Simulation summary

H-covered 4H-SiC(000-1), neutral O atom on C's site, 0.98 nm² cell / rev-vdW-DF2//r²SCAN+rVV10 (remark: r2SCAN+rVV10 missed its lab check; includes a rearrangement of the surface) / segregation energy from the fifth atomic layer to the third atomic layer (negative if favourable) 0.28 eV